DFT results

vdW-DF-cx run on Sm(OH)S·H2O [Pm, monoclinic] finished: density = 4.59 g/cm³
HSE06 run on Ba2LuNbO6 [I4/m, tetragonal] finished: energy above competing phases = -59 meV/atom
r²SCAN+rVV10 run on Li2TaNbSe4 [P-6m2] finished: density = 6.98 g/cm³, energy above competing phases = 41 meV/atom, cohesive energy = 4.81 eV/atom
HSE06 run on CsCu2I3 [Cmcm, orthorhombic] finished: calculated least direct gap = 3.21 eV